Simulation summary

Within DFT (r2SCAN), Sb-121 Mossbauer data on Zr2InSb2 [P4/mbm] is found to have an isomer shift against InSb (Sb) of 0.96 mm/s, a quadrupole coupling (Sb) of -4.36 mm/s, a field gradient Vzz (Sb) of 9.94 ×10²¹ V/m² and a field gradient's asymmetry (Sb) of 0.13.
Cs2RbOCl [Cmcm] was studied in r²SCAN+rVV10 shifted to the HSE06 gap, where its refractive index at long wavelengths equals 1.74, its electronic permittivity equals 3.02, its refractive index at 589 nm equals 1.79, its birefringence at long wavelengths equals 0.066, its birefringence at 589 nm equals 0.075 and its onset of direct absorption at 1 per μm equals 2.82 eV.
C4H14F5N2Sc [Ibam] was studied in r²SCAN+rVV10, where its gap slope with pressure equals -48.3 meV/GPa, its calculated gap slope with log volume equals 1.47 eV, its calculated least direct gap slope with log volume equals 1.36 eV and its hydrostatic bulk modulus equals 30.5 GPa.
Within DFT (r2SCAN), SrHfS3 [R3c] is found to have a hole mass (in the ab plane) of 0.90 m_e and a hole mass (along c) of 0.29 m_e.
Within r²SCAN+U, MgCr2O4 [Cmcm] is found to have a distance to the next valence band of its spin of 0.00 eV.
BaZnIn3 [I4mm] was studied in DFT (r2SCAN), where its electrons per atom (filled shells, In 5p) equals 2.5 and its band centre from the Fermi level (filled shells, In 5p) equals -2.63 eV.
Sn-119 Mossbauer data on Ba2Pd4In3Sn [P-4m2] was studied in DFT (r2SCAN), where its isomer shift against CaSnO3 or SnO2 (Sn) equals 1.95 mm/s, its quadrupole splitting (Sn) equals 0.55 mm/s, its field gradient Vzz (Sn) equals -6.66 ×10²¹ V/m² and its field gradient's asymmetry (Sn) equals 0.00.
V2MoSn [P4/mmm] was studied in DFT (r2SCAN), where its electrons per atom (filled shells, V 3d) equals 4.0, its band centre from the Fermi level (filled shells, V 3d) equals -1.95 eV, its electrons per atom (filled shells, Mo 4d) equals 5.4, its band centre from the Fermi level (filled shells, Mo 4d) equals -2.69 eV, its electrons per atom (filled shells, Sn 5s) equals 1.3 and its band centre from the Fermi level (filled shells, Sn 5s) equals -8.68 eV.
LuAm2TaO6 [P21/c] was studied in DFT (r2SCAN), where its calculated band gap equals 0.6 eV.
Mg8Ni2In [C2/m] was studied in DFT (r2SCAN), where its electrons per atom (filled shells, Ni 3d) equals 9.2, its band centre from the Fermi level (filled shells, Ni 3d) equals -1.53 eV, its electrons per atom (filled shells, In 5s) equals 1.7, its band centre from the Fermi level (filled shells, In 5s) equals -5.78 eV, its electrons per atom (filled shells, In 5p) equals 3.8 and its band centre from the Fermi level (filled shells, In 5p) equals -2.52 eV.
Within DFT (r2SCAN), AgRhMo2O8 [P-3m1] is found to have a mean Bader basin volume (Ag) of 18.5 Å³, a mean Bader basin volume (Rh) of 11.4 Å³, a mean Bader basin volume (Mo) of 11.2 Å³ and a mean Bader basin volume (O) of 15.5 Å³.
Within DFT (r2SCAN), ThTi2O6 [C2/m] is found to have a mean Bader charge (Th) of 2.85 e, a mean Bader charge (Ti) of 2.35 e and a mean Bader charge (O) of -1.26 e.
Hf2V3Al [R-3m] was studied in DFT (r2SCAN), where its mean Bader basin volume (Hf) equals 17.2 Å³, its mean Bader basin volume (V) equals 16.5 Å³ and its mean Bader basin volume (Al) equals 18.1 Å³.
La5RhSe4 [I4/mmm] was studied in r²SCAN+rVV10, where its interband ε2 (0.5 eV) equals 62, its interband ε2 (0.75 eV) equals 26, its interband ε2 (1 eV) equals 13, its interband ε2 (1.25 eV) equals 7.0, its interband ε2 (1.5 eV) equals 6.9 and its interband ε2 (2 eV) equals 3.9.
Within r²SCAN+U+rVV10 shifted to the HSE06 gap, Ba2MnBr6 [P21/c] is found to have an onset of direct absorption at 1 per μm of 5.06 eV, a calculated onset above band gap of 0.35 eV, an onset of direct absorption at 10 per μm of 5.79 eV, a direct absorption at 589 nm of 0.00 per μm and an efficiency of an ideal solar cell 0.5 μm thick by direct absorption of 0.0 %.
Within DFT (r2SCAN), Ba2Ca2Mg15 [R-3m] is found to have a permittivity at 633 nm (ε1) of -18 and a permittivity at 633 nm (ε2) of 11.